DFT results

Q: What does r²SCAN+rVV10 give for wurtzite AlN with In on 4.17% of the cation sites and Gd on 4.17% of the cation sites (stress-free, one quasi-random Al44In2Gd2N48 cell)?
A: The effective coordination number (ECN) of N is 3.8 and the average bond distance of N to its bonded neighbors is 1.905 Å.

Q: What does r²SCAN+rVV10 give for Si-doped zinc-blende Al$_{0.75}$Sc$_{0.25}$N (12.5% of cation sites) with 4.17% compensating cation vacancies (unstressed, disorder represented by a single Al$_{28}$Sc$_{12}$Si$_{6}$N$_{48}$ quasirandom cell)?
A: The effective coordination number (ECN) of N is 3.5 and the average bond distance of N to its bonded neighbors is 1.896 Å.

Task: estimate the r²SCAN+rVV10 result for monoclinic (P21/c) Hf0.5Zr0.5O2 with N on 1.56% of the anion sites and F on 1.56% of the anion sites (stress-free, one quasi-random Hf16Zr16O62NF cell).
Answer: effective coordination number (ECN) of N 3.9, average bond distance of N to its bonded neighbors 2.119 Å, effective coordination number (ECN) of F 2.9 and average bond distance of F to its bonded neighbors 2.214 Å

Q: What does r²SCAN+rVV10 give for wurtzite GaN co-doped with Be (8.33% of cation sites) and Ti (8.33% of cation sites) (unstressed, disorder represented by a single Ga$_{40}$Be$_{4}$Ti$_{4}$N$_{48}$ quasirandom cell)?
A: The effective coordination number (ECN) of N is 3.9 and the average bond distance of N to its bonded neighbors is 1.928 Å.